a collision-limit estimate on ωB97M(2)//PBE0-D3(BJ) gives the gas-phase reaction La(NH2)3 → La(NH2)2 + NH2 (remark: not checked against measurements) an upper bound on log10(k∞/s⁻¹) at 200 °C of -24.0, an upper bound on log10(k∞/s⁻¹) at 300 °C of -16.6 and an upper bound on log10(k∞/s⁻¹) at 400 °C of -11.4.
r2SCAN+rVV10 gives Cu/Cu(111), single adatom at a B-type step with alternating Cu and Ni edge atoms (remark: this method missed its lab check on barriers; the added element's arrangement is assumed) an activation energy for adatom hopping on the upper terrace of 0.070 eV, a ledge diffusion barrier, hopping at the foot of the step of 0.426 eV, an energy barrier for an adatom at the upper step edge to hop down to the lower terrace of 0.509 eV, a saddle-point energy for hopping down the step relative to the terrace-diffusion saddle point of 0.333 eV, an E_a for step descent by exchange (initial state at the upper step edge) of 0.310 eV and an Ehrlich–Schwoebel barrier for exchange (step-descent saddle energy minus terrace saddle energy) of 0.134 eV.
LAK on r2SCAN geometries gives an In atom (bonded to 5 O; 3.79 Å from the defect) at an O vacancy holding two H (charge 0; as one H on metal and a hydroxyl; the missing O was bonded to 3 In; nearest metals In at 2.0 Å, In at 2.1 Å, In at 2.3 Å, Zn at 3.0 Å and Zn at 3.2 Å) in a-InGaZnO4 (remark: such values missed their lab check, which had only other elements; a learned potential made the glass; it may ionize in a larger cell; includes a lasting rearrangement of the glass) a ¹¹⁵In quadrupole coupling C_Q (eQV_zz/h) of 377 MHz.
r²SCAN predicts that a Ti_i center in ζ-Nb2O5 has a Bader charge on Ti for defect charge state q = +4 of 2.32 e.
r2SCAN ΔSCF gives Si_Hf–Al_Hf in monoclinic HfO2 (charge -1, atom: O with 1 Si at 1.66 Å, 1 Al at 1.99 Å and 1 Hf at 2.15 Å, 1.7 Å from the defect) (remark: such values missed their lab check) an O 1s core-level shift relative to the same site in the perfect crystal of 0.69 eV, an O 1s core-level shift with respect to the site-averaged pristine bulk value of 0.44 eV, an initial-state O 1s binding-energy shift with respect to the corresponding site in the pristine crystal of 0.16 eV and a final-state contribution to the O 1s core-level shift relative to the same site in the perfect crystal of 0.53 eV.
LC-ωPBE-D3(BJ)/SMD//B3LYP-D4 gives the aqueous cleavage of the Si-Si bond of SiH3-SiH3 (a cluster model of silicon) by HF with H3O⁺ (3 additional explicit water molecules, 1 M preassociated etchant, direct pathway without adduct formation) (remark: this method missed its lab check) a ΔG of the reactant complex vs. separated reactants (25 °C) of 29.0 kJ/mol, a ΔG‡ relative to separated reactants (Si-F forming, Si-Si breaking, 3 H transfers, 25 °C) of 147.2 kJ/mol and a Gibbs energy ΔG of the post-reactive complex relative to the reactants at infinite separation (25 °C) of -41.7 kJ/mol.
r2SCAN+rVV10 gives the band of the Ge-H stretch of GeH bonded to three Ge (one mode per cell) at the reacting site before the step GeH3(g) + H* → GeH4(g) (at a surface Ge atom) on Ge(111) with an adlayer of H (lateral cell size 1.2 nm²) (remark: not checked against measurements; this method's intensities are noisy on Si and Ge, and weak ones by twofold or more) an absolute IR intensity A per cell (E-field perpendicular to the surface) of 27 km/mol.
r2SCAN-D4//PBE0-D3(BJ) predicts that the gas-phase reaction AlCl(NMe2)2 → AlCl(NMe2) + NMe2 (remark: not checked against measurements) has a DH_298 (bond dissociation enthalpy) of 347.4 kJ/mol.
r²SCAN predicts that the 14 O atoms (those within 4 Å of the defect) at interstitial H (charge -1; as H on metal; nearest metals Zn at 1.6 Å, Ga at 2.6 Å, Ga at 2.7 Å, Ga at 3.1 Å and Ga at 3.1 Å) in amorphous In-Ga-Zn oxide (In:Ga:Zn = 2:3:1) (remark: not checked against measurements; a learned potential made the glass; usually not the lowest form at this charge; without the cell's charged background, about 0.2 eV higher per unit of positive charge) has an average O 1s XPS binding-energy shift (initial-state approximation, referenced to the same atoms without the defect) of -0.19 eV.
LDA + Landauer transport gives the Mn-decorated (10-13)[1-210] symmetric tilt grain boundary in hcp Ru (substituted for Ru, areal solute concentration 2.25 atoms/nm²) (remark: the same calculation in r2SCAN missed its lab check on pure metals' clean boundaries; the functionals differ widely on the added resistance; what a magnetic solute adds depends strongly on the functional; may not be converged) a specific resistance, ↑ spin channel only of 0.666 fΩ m² and a specific resistance of the spin-down channel of 0.725 fΩ m².
HSE gives the self-trapped-hole peroxide state (q = +2) in a-In-Ga-Zn-O with In:Ga:Zn = 2:1:1 (located within a few Å of an O atom contributing to the VBM, whose bonds were originally 1.92 Å to Zn and 2.06 and 2.13 Å to In) (remark: a learned potential made the glass; not checked against measurements, and a related check on crystals missed; one site in one model) a trap depth E_c − E_t (0/2+) of 1.43 eV and a trap level E_t − E_v (0/2+) of 0.87 eV.
GGA-PBEsol predicts that antipolar orthorhombic (Pbca) ZrO2 doped with 6.25 cat.% Al, charge-compensated by oxygen vacancies on 1.56% of the O sites (epitaxially strained to the (001) plane of the polar phase at +2% biaxial strain, in its own lowest-energy orientation, single Zr30Al2O63 SQS) (remark: not checked against measurements) has a shortest pseudocubic lattice parameter of 4.926 Å, an intermediate pseudo-cubic cell parameter of 5.134 Å and a longest pseudocubic lattice parameter of 5.345 Å.
rev-vdW-DF2 predicts that the reaction CH2OH* → HCHO* + H* on Ru/Si-terminated CsCl-type RuSi(110) (remark: not checked against measurements) has a reaction energy E_rxn, non-interacting separate adsorbates of -0.18 eV.
r2SCAN+rVV10 predicts that the reaction MoOF4 → MoF4* + O* (with further changes of bonds) on bare TiSi2 (C54) (001) (lateral cell area: 1.57 nm²) (remark: other bonds change too; the slab has a lower form) has a Mo–O separation at the saddle point for the bond that breaks of 2.69 Å and a lower bound on the magnitude of the imaginary vibrational frequency at the transition state of 95 cm-1.
transition-state theory with Eckart tunneling on ωB97M-V//ωB97X-D3(BJ) predicts that gas-phase ligand exchange between RhCl(CO)2 and SiH2Cl2 to form RhH(CO)2 and SiHCl3 (remark: not checked against measurements; overstated, as the saddle lies below the reactants) has a log10 of the high-pressure-limit rate constant (cm³ molecule⁻¹ s⁻¹) at 100 °C of -9.6, a log10 of the high-pressure-limit rate constant (cm³ molecule⁻¹ s⁻¹) at 200 °C of -9.9, a log10 of the high-pressure-limit rate constant (cm³ molecule⁻¹ s⁻¹) at 300 °C of -10.6 and a log10 of the high-pressure-limit rate constant (cm³ molecule⁻¹ s⁻¹) at 400 °C of -11.2.
HSE predicts that F on O's site in amorphous In-Ga oxide (In:Ga = 3:1) (at an O site originally bonded to Ga at 1.84 Å, Ga at 1.88 Å, In at 2.18 Å, Fermi level at the conduction band minimum, against ½F2 and ½O2) (remark: a learned potential made the glass; not checked against measurements; one site in one model; in a larger cell the conduction band may take its electrons) has a defect formation energy E^f[X^q] for q = -1 of 1.24 eV.
harmonic transition-state theory on optB88-vdW//rev-vdW-DF2 gives the reaction MoF* → Mo* + F* on Mo/Si-terminated tetragonal MoSi2(110) (remark: the same calculation in rev-vdW-DF2 missed its lab check on barriers) a log10 of the rate constant of the forward reaction in s⁻¹ at 200 °C of 2.7, a log10 of the rate constant of the forward reaction in s⁻¹ at 300 °C of 4.4, a log10 of the rate constant of the forward reaction in s⁻¹ at 400 °C of 5.6 and a log10 of the backward rate constant in site⁻¹ s⁻¹ at 300 °C and unit coverages of 11.5.
ωB97M-V//ωB97X-D3(BJ) gives gaseous IrMe (name: methyliridium) (remark: the singlet is spin-contaminated, so the true gap is probably about twice this) an electronic energy of the singlet state with respect to the triplet state of 0.39 eV.
HSE06 at r2SCAN's lattice gives S_O–B_Si in quartz (SiO2) (space group No. 154) (charge state +2, C1 symmetry) a mean B–O distance (defect B to 2 O neighbours) of 1.329 Å.
r2SCAN+rVV10 predicts that the reaction OctSH → C8H17S* + H* (by S-H scission, with the H going to the surface's N; OctSH = 1-octanethiol) on TiN(100) (clean surface) (lateral cell area: 1.78 nm²) has a length of the new H-N bond in the product of 1.05 Å.
ωB97M-V/SMD//B3LYP-D4 gives the wet-etch step in which aqueous F⁻ breaks the Ge-Si bond of the SiGe cluster model Ge(SiH3)(OH)2-SiH3 (with 3 extra explicit water molecules and 1 M etchant, via an associative route) (remark: this method missed its lab check; ωB97M-V's barriers for Ge and SiGe are far above those from measured etch rates) a ΔG‡ at 25 °C (maximum rise in G from the reactants or any prior minimum) of 124.6 kJ/mol, a base-10 logarithm of the per-bond Eyring rate in s⁻¹ at 25 °C and an etchant concentration of 1 mol L⁻¹ of -9.0 and a per-bond log_10(k_TST/L mol⁻¹ s⁻¹) at 25 °C in the dilute limit of -9.0.
dielectric-dependent range-separated hybrid r2SCAN gives free-standing 2H-MoTe2 monolayer with an adsorbed Os atom (remark: the same atoms are lower as another defect; such values missed their lab check) a trap level E_t − E_v (0/+) of 0.37 eV, a trap depth E_c − E_t (0/+) of 1.53 eV, a Fermi-level position of the +1/0 charge-state transition, with the vacuum level as zero of -5.03 eV, a trap level E_t − E_v (−/0) of 1.48 eV, a trap depth E_c − E_t (−/0) of 0.42 eV and a Fermi-level position of the 0/-1 charge-state transition, with the vacuum level as zero of -3.92 eV.
harmonic transition-state theory on r2SCAN+rVV10//rev-vdW-DF2 gives *CH3N(CH2)CH3 → *CH3N(CH2)CH2 + *H over Mo(110) (remark: the same calculation in rev-vdW-DF2 missed its lab check on barriers) a log10 of the rate constant of the forward reaction in s⁻¹ at 200 °C of 7.3, a log10 of the rate constant of the forward reaction in s⁻¹ at 300 °C of 8.2, a log10 of the rate constant of the forward reaction in s⁻¹ at 400 °C of 8.9 and a log10 of the backward rate constant in site⁻¹ s⁻¹ at 300 °C and unit coverages of 1.9.
scalar-relativistic r2SCAN gives an isolated pair of neutral Li and Ag atoms (lowest electronic state found, head-on collision, by centre-of-mass energy) (remark: not checked against measurements) a minimum approach distance at an energy of 1000 eV of 0.3255 Å and a minimum approach distance at an energy of 3000 eV of 0.1928 Å.
ωB97M-V//ωB97X-D3(BJ) predicts that gaseous Mo(NtBu)2Br⁺ (cation of: bromobis(tert-butylimido)molybdenum) has a multiplicity of the most stable spin state of 1.
r2SCAN+rVV10//rev-vdW-DF2 gives an adlayer of CO on Ni(111) (0.85 nm² cell) (remark: not checked against measurements) a mean adsorption energy per adsorbate at 1.2 per nm² (negative values mean binding) of -2.03 eV, a mean adsorption energy per adsorbate at 4.7 per nm² (negative values mean binding) of -2.04 eV, a mean adsorption energy per adsorbate at 7.1 per nm² (negative values mean binding) of -2.06 eV, a mean adsorption energy per adsorbate at 9.4 per nm² (negative values mean binding) of -2.07 eV, a mean adsorption energy per adsorbate at 11.8 per nm² (negative values mean binding) of -1.89 eV and a mean adsorption energy per adsorbate at 14.2 per nm² (negative values mean binding) of -1.70 eV.
ωB97X-D3(BJ) gives gaseous P(NCO)3 (name: tris(isocyanato)phosphine) a charge on the P atom from Hirshfeld population analysis (HPA) of 0.38 e and a Hirshfeld charge on each isocyanato ligand of -0.12 e.
r2SCAN+rVV10 gives the reaction Cl* + H* → HCl(g) (recombinative desorption) at the two atoms of one dimer (Si-Cl and Si-H) on otherwise H-covered Si0.25Ge0.75(001)-2×1 (2.51 nm² cell) (remark: one random arrangement of the alloy) a d(Cl–H) at the TS (bond formed) of 1.32 Å, a transition-state interatomic distance of the Si–H bond broken in the reaction of 2.40 Å, a transition-state interatomic distance of the Si–Cl bond broken in the reaction of 3.40 Å and a lower bound on the imaginary vibrational wavenumber of the transition state of 18 cm-1.
r²SCAN predicts that an In atom (bonded to 6 O; 3.75 Å from the defect) at an O vacancy (charge 0; the missing O was bonded to 3 In; nearest metals In at 1.5 Å, In at 2.0 Å, In at 2.3 Å, In at 3.4 Å and In at 3.6 Å) in amorphous In2O3 (remark: such values missed their lab check, which had only other elements; a learned potential made the glass; it may ionize in a larger cell) has a ¹¹⁵In quadrupole coupling C_Q (eQV_zz/h) of 324 MHz and an EFG asymmetry parameter η of 0.27.
rev-vdW-DF2 predicts that the band of the antisymmetric N-H stretch of weakly hydrogen-bonded NH2 bonded to Si (one mode per cell) at the reacting site after the step N-H* + SiMe3(NMe2) → N-SiMe3* + HNMe2 on fully passivated Si(100)-2×1 with one NH2 on each dimer atom along one side of the row and one H on each along the other (lateral cell size 1.2 nm²) (remark: not checked against measurements; the product may have lower forms) has an absolute IR intensity A per cell (E-field perpendicular to the surface) of 5.1 km/mol.
ωB97M-V//ωB97X-D3(BJ) predicts that gas-phase cleavage of MnH(CO)4⁺ into MnH(CO)3 and CO with charge retention on CO (remark: not checked against measurements; the double hybrid and the other functionals disagree; far from the other functionals; a ground state's spin is unsure) has a ΔE_diss(0 K) of 7.88 eV.
r²SCAN predicts that a Ge dangling bond bonded to two Si atoms and one Ge atom near the interface between SiO2 and fully relaxed Si0.25Ge0.75(001) (1.4 Å into the Si0.25Ge0.75 from interface 1, total charge +1, reaction: Ge-H + H in a bond of the channel → bare Ge + H2) (remark: one path at one site in one model; the reactants have a lower arrangement; the same calculation in HSE06 missed its lab check) has an initial-state energy relative to an isolated neutral dangling bond, gas-phase H2 and a hole at the valence-band maximum of Si0.25Ge0.75 of 0.49 eV.